derived from HSE06 and from an estimate of the branch point (r²SCAN) gives Sr5Ga6O14 in P21/c a shifted BPE referenced to the bottom of the conduction band of -1.313 eV.

r²SCAN+rVV10 with HSE06 band edges predicts that P-3m1 TiS2(0001) on P42/mnm MgF2(110) has a valence band offset ΔEv (positive if lower in MgF2) of 5.11 eV and a conduction band offset ΔEc (positive if lower in MgF2) of -3.91 eV.

r²SCAN+rVV10 with HSE06 band edges gives a vertical SnS/Bi2Te3 heterostructure of monolayers (remark: unreliable, as it has next to no gap) a conduction band offset ΔEc (positive if lower in Bi2Te3) of 1.92 eV.

r²SCAN+rVV10 predicts that rhombohedral CaCN2 (01-12) deposited on hexagonal ZnO (11-20) has a work of separation of 0.817 J/m2, a minimum distance across the interface d_min of 2.02 angstrom and an interface dipole Δ of -0.833 eV.

r²SCAN+rVV10 gives cubic Nb (110) deposited on cubic ZnTe (110) (remark: this method failed a lab check: work of separation) a work of separation of 1.91 J/m2.

DFT-r2SCAN gives Nb5Al intermetallic in No. 65 an adhesion work on the Ru(0001) surface (r2SCAN meta-GGA) of 4.42 J/m2 and a r2SCAN wetting ratio with Ru(0001) of 0.786.

r²SCAN+rVV10 gives Ru (0001) deposited on BaO-terminated BaSnO3 (001) an interface spacing of 2.53 angstrom.

r²SCAN+rVV10 gives orthorhombic Si2N2O (110) deposited on hexagonal AlN (11-20) a work of separation of 3.41 J/m2, a minimum distance across the interface d_min of 1.72 angstrom and an interface dipole Δ of 0.287 eV.

r²SCAN+rVV10 gives cubic ScAl3 (110) deposited on orthorhombic CaTi2O4 (010), lattice match 3 a work of separation of 2.02 J/m2, a minimum distance across the interface d_min of 1.79 angstrom and a Φ(ScAl3) − Φ(CaTi2O4) of 0.187 eV.

r²SCAN+rVV10 predicts that cubic LaH2 (110) deposited on hexagonal Hf (0001), lattice match 4 has a work of separation of 1.89 J/m2, a minimum distance across the interface d_min of 2.07 angstrom and a Φ(LaH2) − Φ(Hf) of -2.95 eV.

DFT-r2SCAN gives Hf/amorphous Al2O3 (remark: a learned potential made the glass) a work function Φ of the detached electrode of 3.46 eV and a work per unit area to separate the interface without relaxation of 3.57 J/m2.

r²SCAN+rVV10 with HSE06 band edges predicts that the cubic AlSb (100)/tetragonal AuI (001) heterojunction has a valence band offset ΔEv (positive if lower in AuI) of 0.645 eV and a conduction band offset ΔEc (positive if lower in AuI) of 0.0971 eV.

r²SCAN+rVV10 gives hexagonal Tb (0001) deposited on tetragonal InGaSb2 (112) [zincblende (110)] (remark: this method failed a lab check: work of separation) a work of separation of 2.07 J/m2.

r²SCAN+rVV10 with HSE06 band edges gives the cubic Si (110)/cubic LaAlO3 (110) heterojunction a valence band offset ΔEv (positive if lower in LaAlO3) of 4.40 eV and a conduction band offset ΔEc (positive if lower in LaAlO3) of 0.644 eV. When the interface of Si with LaAlO3 is measured, the valence band offset is 3.2 eV (Si's edge is the higher, film, XPS). When the interface of Si with LaAlO3 (amorphous) is measured, the conduction band offset is 1.8 eV (LaAlO3's edge is the higher, film).

HSE06 with r²SCAN's spin-orbit shift gives YOI on Cu2WS4 a computed band gap Eg of Cu2WS4 of 2.48 eV and a computed band gap Eg of YOI of 4.44 eV.

DFT-r2SCAN predicts that fluorine in silver at 500 K has a grain-boundary segregation free energy ΔG_seg of -0.729 eV, a minimum segregation energy of -0.945 eV and a volume change per dissolved impurity atom of -2.34 Å³.